NbC on GaN with an interlayer of 12 aluminum nitride planes followed by two gallium nitride planes (strain +0.5%, indium in plane no. 5 of the channel) / PBE (remark: planes in order from the GaN) / sheet concentration Ns: 19.8 10¹²/cm² / barrier height (mean): 2.00 eV / buckling height of the least buckled nitride plane: 0.57 Å / depth of the two-dimensional electron system (2DES): 9.84 Å / intersubband energy separation ΔE: 0.852 eV
NbN-gated GaN with a 12-monolayer nitride barrier (layer sequence 9×Al, 1×In, 2×Al) and In in channel monolayer 3 at strain ε = +0% / LDA (remark: planes in order from the GaN) / sheet concentration Ns: 18.1 10¹²/cm² / buckling height of the least buckled nitride plane: 0.55 Å / depth of the two-dimensional electron system (2DES): 5.49 Å / intersubband energy separation ΔE: 0.956 eV
TiN on nitride planes Al·Al·Al·Al·Al·Al·Al·Al·Al on GaN at −2.4% strain, In in channel plane 3 / LDA (remark: planes in order from the GaN) / sheet concentration Ns: 15.8 10¹²/cm² / barrier height (mean): 2.16 eV / buckling height of the least buckled nitride plane: 0.59 Å / depth of the two-dimensional electron system (2DES): 5.64 Å / intersubband energy separation ΔE: 1.20 eV
TiC/AlN/GaN structure at −2.4% strain with an 8-monolayer-thick barrier and In in channel monolayer 3 / PBE (remark: planes in order from the GaN) / sheet concentration Ns: 1.10 10¹²/cm² / barrier height (mean): 2.52 eV / buckling height of the least buckled nitride plane: 0.62 Å / depth of the two-dimensional electron system (2DES): 6.09 Å / intersubband energy separation ΔE: 1.11 eV
Hf on nitride planes Al·Al·Al·Al·Al·Al·Al·Al·Al·Al·Al·Al·Al·Ga on GaN at +0% strain, In in channel plane 3 / PBE (remark: planes in order from the GaN) / sheet concentration Ns: 32.9 10¹²/cm² / buckling height of the least buckled nitride plane: 0.57 Å / depth of the two-dimensional electron system (2DES): 5.75 Å / intersubband energy separation ΔE: 0.978 eV
Sc on nitride planes Al·Al·Al·Al·Al·Al·Al·Al·Al·Al·Al·Al·Al on GaN at +0% strain, In in channel plane 3 / PBE (remark: planes in order from the GaN) / sheet concentration Ns: 41.6 10¹²/cm² / barrier height (mean): 1.33 eV / buckling height of the least buckled nitride plane: 0.57 Å / depth of the two-dimensional electron system (2DES): 5.68 Å / intersubband energy separation ΔE: 1.00 eV